amorphous InGaZnO4 with a low mass density of 5.53 g cm⁻³, Ga atom (bonded to 4 O; 2.94 Å from the defect) at interstitial H (charge -1; as H on metal; nearest metals In at 1.7 Å, Ga at 2.9 Å, In at 2.9 Å, Ga at 3.4 Å and Ga at 3.5 Å) by DFT-r2SCAN (remark: such values missed their lab check; a learned potential made the glass; usually not the lowest form at this charge; includes a lasting rearrangement of the glass) -> ⁷¹Ga quadrupole coupling constant (C_Q) 17.7 MHz, quadrupole asymmetry parameter η 0.59